ordered AlP0.5As0.5 in No. 160, -1% [1-100] uniaxial strain by PBE+D4 → calculated lowest direct bandgap 2.208 eV
LuO3Sc in No. 146 by MACE-MPA-0 (machine-learned potential) → volume 12.7 Å3/atom